compound  space group  system  experiment  method  remark  effective mass of electrons [mₑ]
gallium(III) phosphide  -  -  electron mass = 0.35 m_e (zincblende)  GLLB-SC  -  0.32
AgScSe₂  P3̄m1  (0001)-plane biaxial strain: -0.75%  -  GLLB-SC  -  0.60
GePbC₂  P4̄m2  -  -  LAK  -  0.05
cassiterite (stannic oxide)  -  at p = 1.5 GPa  SnO2 (P42/mnm) at ambient pressure: electron mass = 0.3 m_e (density-of-states)  DFT-PBE  -  0.19
rock-salt strontium telluride  -  (001)-plane biaxial strain: -0.8%  -  DFT-PBEsol  doubtful  0.33
Na₈SO₃  Pm3̄m  -  -  DFT-PBEsol  -  0.31
zinc(II) oxide  -  (0001)-plane biaxial strain: +1.5%  unstrained ZnO (P63mc): electron mass = 0.24 m_e (298 K)  DFT-PBEsol  -  0.14
cubic rubidium selenide  -  (001)-plane biaxial strain: -2.25%  -  DFT (r2SCAN)  -  0.33
elpasolite cesium silver antimony chloride  -  at p = 6 GPa  -  DFT (LDA)  -  0.34
ordered Si₀.₅Ge₀.₅O₂  I4₁md  -  -  DFT-PBEsol  -  0.34
1T-tin(IV) sulfide  -  (0001)-plane biaxial strain: +2%  -  PBE+D3  doubtful  0.39
defect chalcopyrite mercury thiogallate  I4̄  -  -  DFT (LDA)  -  0.18